Simulation summary

r²SCAN+rVV10 run on Sb5Se8 (F-43m) finished: ε2 at 3 eV excluding the intraband (Drude) term = 14, ε2 at 5 eV excluding the intraband (Drude) term = 8.7
r²SCAN run on Pd2Ag (C2/m) finished: ε2 at 0.5 eV excluding the intraband (Drude) term = 72, ε2 at 0.75 eV excluding the intraband (Drude) term = 46, ε2 at 1 eV excluding the intraband (Drude) term = 34, ε2 at 1.25 eV excluding the intraband (Drude) term = 27, ε2 at 1.5 eV excluding the intraband (Drude) term = 22, ε2 at 2 eV excluding the intraband (Drude) term = 18
r²SCAN run on YMg2Rh3 (P-3m1) finished: ε2 at 0.5 eV excluding the intraband (Drude) term = 45, ε2 at 0.75 eV excluding the intraband (Drude) term = 50, ε2 at 1 eV excluding the intraband (Drude) term = 35, ε2 at 1.25 eV excluding the intraband (Drude) term = 23, ε2 at 1.5 eV excluding the intraband (Drude) term = 20, ε2 at 2 eV excluding the intraband (Drude) term = 16
r²SCAN run on orthorhombic Nb7Mo5 (Cmmm, orthorhombic) finished: ε2 at 0.5 eV excluding the intraband (Drude) term = 63, ε2 at 0.75 eV excluding the intraband (Drude) term = 40, ε2 at 1 eV excluding the intraband (Drude) term = 30, ε2 at 1.25 eV excluding the intraband (Drude) term = 26, ε2 at 1.5 eV excluding the intraband (Drude) term = 27, ε2 at 2 eV excluding the intraband (Drude) term = 26
r²SCAN run on hexagonal Pd6SiAs2 (P-62m, hexagonal) finished: ε2 at 3 eV excluding the intraband (Drude) term = 13, ε2 at 5 eV excluding the intraband (Drude) term = 7.2
r²SCAN run on tetragonal La6PdAg (I4/mmm, tetragonal) finished: ε2 at 0.5 eV excluding the intraband (Drude) term = 65, ε2 at 0.75 eV excluding the intraband (Drude) term = 46, ε2 at 1 eV excluding the intraband (Drude) term = 40, ε2 at 1.25 eV excluding the intraband (Drude) term = 40, ε2 at 1.5 eV excluding the intraband (Drude) term = 31, ε2 at 2 eV excluding the intraband (Drude) term = 19
r²SCAN run on Sc5In2Bi (I4/mcm) finished: ε2 at 3 eV excluding the intraband (Drude) term = 11, ε2 at 5 eV excluding the intraband (Drude) term = 9.5
r²SCAN run on hexagonal YNi2Rh3 (P6/mmm, hexagonal) finished: ε2 at 3 eV excluding the intraband (Drude) term = 13, ε2 at 5 eV excluding the intraband (Drude) term = 5.3
r²SCAN run on YAgAu2Zn2 (P-3m1) finished: ε2 at 0.5 eV excluding the intraband (Drude) term = 65, ε2 at 0.75 eV excluding the intraband (Drude) term = 58, ε2 at 1 eV excluding the intraband (Drude) term = 34, ε2 at 1.25 eV excluding the intraband (Drude) term = 25, ε2 at 1.5 eV excluding the intraband (Drude) term = 19, ε2 at 2 eV excluding the intraband (Drude) term = 17
r²SCAN run on orthorhombic Zr3TaNi2 (Fmm2, orthorhombic) finished: ε2 at 3 eV excluding the intraband (Drude) term = 16, ε2 at 5 eV excluding the intraband (Drude) term = 8.5
r²SCAN run on orthorhombic LaRuRhB2 (F222, orthorhombic) finished: ε2 at 3 eV excluding the intraband (Drude) term = 16, ε2 at 5 eV excluding the intraband (Drude) term = 8.1
r²SCAN run on orthorhombic Y5SbS4 (Immm, orthorhombic) finished: ε2 at 0.5 eV excluding the intraband (Drude) term = 41, ε2 at 0.75 eV excluding the intraband (Drude) term = 15, ε2 at 1 eV excluding the intraband (Drude) term = 7.2, ε2 at 1.25 eV excluding the intraband (Drude) term = 3.9, ε2 at 1.5 eV excluding the intraband (Drude) term = 3.0, ε2 at 2 eV excluding the intraband (Drude) term = 2.1
r²SCAN run on monoclinic Sc5TaC4 (C2/m, monoclinic) finished: ε2 at 3 eV excluding the intraband (Drude) term = 8.2, ε2 at 5 eV excluding the intraband (Drude) term = 7.5
r²SCAN run on monoclinic La3Ni4Al7 (C2/m, monoclinic) finished: ε2 at 0.5 eV excluding the intraband (Drude) term = 75, ε2 at 0.75 eV excluding the intraband (Drude) term = 54, ε2 at 1 eV excluding the intraband (Drude) term = 52, ε2 at 1.25 eV excluding the intraband (Drude) term = 44, ε2 at 1.5 eV excluding the intraband (Drude) term = 32, ε2 at 2 eV excluding the intraband (Drude) term = 19
r²SCAN run on Hf4NiPt (I422) finished: ε2 at 3 eV excluding the intraband (Drude) term = 12, ε2 at 5 eV excluding the intraband (Drude) term = 7.3
r²SCAN run on In4GaSn (C2/m) finished: ε2 at 0.5 eV excluding the intraband (Drude) term = 192, ε2 at 0.75 eV excluding the intraband (Drude) term = 102, ε2 at 1 eV excluding the intraband (Drude) term = 75, ε2 at 1.25 eV excluding the intraband (Drude) term = 58, ε2 at 1.5 eV excluding the intraband (Drude) term = 50, ε2 at 2 eV excluding the intraband (Drude) term = 27